interstitial H near the interface of amorphous ZrO2 on amorphous Al2O3, 1.4 Å into the amorphous Al2O3 from interface 2, bonded to 1 O at charge +1, bonded to 1 Zr at charge -1 by HISS (remark: one site in one model; includes a wider rearrangement of the stack; its depth differs with its charge; the same calculation in HSE06 missed its lab check) → +1/-1 trap level above the valence band edge of amorphous ZrO₂ 4.69 eV